rev-vdW-DF2 predicts that Ru(hfac)2(CO)2 adsorbed on Ru(0001) precovered with 5.0 O per nm² (1.59 nm² cell, hfac: hexafluoroacetylacetonate) (remark: this method missed its lab check on clean surfaces) has an energy of adsorption (negative = exothermic) of -2.26 eV and a change in E<sub>ads</sub> with respect to the pristine surface (positive = less strongly bound) of 1.09 eV.
optB88-vdW//rev-vdW-DF2 predicts that AlH3(N(CH3)3) adsorbed on Ir(111) precovered with 3.1 acac per nm² (1.61 nm² cell, acac: acetylacetonate) (remark: the same calculation in rev-vdW-DF2 missed its lab check on clean surfaces; a bond is so stretched that an adsorbate may be little more than its pieces; the layer rearranges into a higher form than its reference, and a lower one may exist; an adsorbed state may be short-lived; it may split as it lands; the layer has a lower arrangement that the search missed; the search may have missed a lower arrangement of the layer) has an energy of adsorption (negative = exothermic) of -3.33 eV.